Simulation summary

Task: estimate the r2SCAN+rVV10 result for Ca3AlP3 (Pnma).
Answer: mean atomic volume 22.6 Å³/atom

Task: estimate the r2SCAN+rVV10 result for the (100) marcasite FeTe₂ surface (non-spin-polarized).
Answer: work function 5.01 eV

Task: estimate the HSE06 conduction edge with PBEsol band alignment result for Au on AO-ended BaZrO3 at +0% strain, with Ti in its skin.
Answer: energy barrier for electrons 2.71 eV

Task: estimate the r2SCAN result for tetragonal Ir₂HfMgSb₂ (P-4m2, no. 115).
Answer: mean atomic volume 20.7 Å³/atom

Task: estimate the r2SCAN result for the (10-11) surface of SrAl2Si2 (P-3m1).
Answer: surface energy per unit area 0.62 J m⁻²

Q: What does r2SCAN+rVV10 give for defect chalcopyrite HgGa2S4 (I-4)?
A: The theoretical density is 4.96 g cm⁻³, the energy relative to competing phases is -26 meV per atom and the E_coh per atom is 3.41 eV per atom.
As measured, HgGa2S4 (I-4) has a density of 5 g/cm³ (defect chalcopyrite).

Task: estimate the drift-diffusion with the PBEsol barrier (HSE06 oxide band edges) result for the MoC/HfO₂/SiO₂ interface model with HfO₂ and SiO₂ thicknesses of 1.2 and 0.4 nm, 2 Al in its cap plane and 1 N in its oxygen plane.
Answer: transistor threshold voltage V_TH 0.383 V and channel carrier density n_s 7.37 10¹²/cm²

Task: estimate the r2SCAN+rVV10 result for Na2B3N3S (P321).
Answer: formation energy from the elements -1.29 eV per atom

Q: What does r2SCAN+rVV10 give for half-Heusler BiPdZr?
A: The mean atomic volume is 22.7 Å³/atom.

Task: estimate the r2SCAN result for the (21-1) monoclinic Ag₇CuPd₂ surface (Pm, no. 6) (remark: on the first side of (21−1), nearest to Pd).
Answer: H₂ dissociation barrier starting from the gas-phase molecule at the r2SCAN level 0.05 eV, r2SCAN activation energy for dissociation of adsorbed H₂ 0.27 eV and energy of the H₂ dissociation transition state with the r2SCAN functional 0.05 eV

Q: What does our DFT code (r2SCAN) give for BP, doped with 10^19.6 cm⁻³ Si, grown at 1100 °C with anion share 0 and 10^−1 bar of hydrogen, annealed at 700 °C (remark: in holes, at the solubility limit)?
A: The log₁₀ of the upper limit on doping in cm⁻³ is 19.48.

Task: estimate the HSE06 defect energies in mass action result for GaSe, doped with 10^17 cm⁻³ Cd, grown at 900 °C with anion share 1.
Answer: log₁₀ of the hole density in cm⁻³ 15.78 and chemical potential excess over saturation -0.146 eV

Q: What does r2SCAN give for BaSrCuSi (Pmmn)?
A: The formation energy from the elements is -0.29 eV per atom.

Task: estimate the r2SCAN result for trigonal La₂O₂Se (P-3m1, no. 164).
Answer: formation energy from the elements -3.41 eV per atom

Task: estimate the r2SCAN result for hexagonal Fe₂Gd₂I (P-6m2, no. 187).
Answer: mean atomic volume 25.1 Å³/atom

Task: estimate the r2SCAN result for tetragonal Ga₂₂Pt₄Ir₇Li₁₁ (I4/mmm, no. 139).
Answer: mean atomic volume 13.9 Å³/atom

Q: What does HSE06 give for monoclinic Rb₄GeO₄ (C2/c, no. 15)?
A: The computed lowest direct bandgap is 4.20 eV.

Task: estimate the r2SCAN result for monoclinic GaNi₂ (C2/m, no. 12).
Answer: formation energy from the elements -0.33 eV per atom

Task: estimate the r2SCAN result for the (112) alpha-WB surface (I4₁/amd, no. 141).
Answer: surface energy per unit area 2.43 J m⁻²

Task: estimate the r2SCAN result for MoSe2: monolayer MoSe2 with 1 F, 2 Mo, 1 O and 2 H added, structure 6ccd2d.
Answer: net change in energy since the start -5.31 eV

Q: What does r2SCAN give for triclinic Sc₅AuNa₆O₁₂ (P-1, no. 2)?
A: The theoretical density is 4.36 g cm⁻³ and the energy relative to competing phases is 45 meV per atom.

Q: What does r2SCAN give for trigonal In₃Ni₃La₃H (P3, no. 143) (non-spin-polarized)?
A: The mean atomic volume is 20.4 Å³/atom.

Q: What does PBE give for tetragonal RuLa₂ (I4/mcm, no. 140)?
A: The theoretical density is 7.52 g cm⁻³, the energy relative to competing phases is 86 meV per atom, the E_coh per atom is 5.24 eV per atom and the D(E_F) is 1.26 per eV per atom.

Task: estimate the r2SCAN result for hexagonal Ga₃Ir (P6₃/mmc, no. 194).
Answer: theoretical density 10.51 g cm⁻³, energy relative to competing phases 119 meV per atom, E_coh per atom 4.20 eV per atom and D(E_F) 0.32 per eV per atom

Task: estimate the r2SCAN result for the (10-11) surface of Ba2Rh3Ga (R-3m).
Answer: surface energy per unit area 0.62 J m⁻²

Q: What does VASP (PBEsol with hybrid band edges) give for AlSb (dopant: Ge, doping density: 10^19/cm³, growth: 900 °C at anion share 0)?
A: The log₁₀ of the hole density in cm⁻³ is 18.96, the base-10 logarithm of the equilibrium solubility in cm⁻³ is 20.16 and the chemical potential excess over saturation is -0.356 eV.

Q: What does r2SCAN give for the (102) orthorhombic NiLaC₂ surface (Amm2, no. 38) (non-spin-polarized)?
A: The surface energy per unit area is 1.22 J m⁻².

Q: What does r2SCAN give for triclinic WMgO₃ (P-1, no. 2)?
A: The mean atomic volume is 10.7 Å³/atom.

Q: What does r2SCAN+rVV10 give for rhombohedral SnNa₂TeO₆ (R3, no. 146)?
A: The computed bandgap energy is 3.37 eV.

Q: What does r2SCAN give for tetragonal TcLaSi (P4/nmm, no. 129)?
A: The theoretical density is 6.68 g cm⁻³, the E_coh per atom is 5.58 eV per atom and the D(E_F) is 0.536 per eV per atom.

Task: estimate the r2SCAN+rVV10 result for monoclinic ScCs₃ICl₅ (Cc, no. 9).
Answer: mean atomic volume 35.2 Å³/atom

Task: estimate the r2SCAN result for Cs2KPd2 (R-3).
Answer: computed bandgap energy 0.29 eV